Calculated properties

With rev-vdW-DF2, we obtain for the band of the Si-O stretch of O bonded to Si and Zr (mixed with the Zr-O stretch of O bonded to Si and Zr; one mode per cell) at the reacting site after the step O-SiMe3* + ZrCl4 → O-ZrCl3* + SiMe3Cl (earlier: SiMe3(NMe2) binds at O-H and loses NMe2 as HNMe2) on hydroxylated (101) face of α-cristobalite SiO$_{2}$ with 4.9 OH nm⁻² present as single silanols (1.6 nm² surface cell) (remark: not checked against measurements; the product may have lower forms) an infrared intensity (per cell, field normal to the surface) of 430 km/mol. Calculations on the band of the Si-H stretch of SiH bonded to three Si (one mode per cell) at the reacting site after the step Ge2H6(g) → Ge2H5* + H* (at the two atoms of one dimer (bare Si and bare Si)) on Si (001) (2×1 phase, H-capped elsewhere) (2.4 nm² surface cell) with rev-vdW-DF2 (remark: not checked against measurements; the product may have lower forms) yield an infrared intensity (per cell, field normal to the surface) of 33 km/mol.